Within r²SCAN, SrCd2As2 [P-3m1] (+1.6% uniaxial strain along [0001], other dimensions held) is found to have a calculated bandgap energy of 0.6 eV. Within r2SCAN-L, Sn4CGe3 [P3m1] is found to have a calculated bandgap energy of 0.0 eV.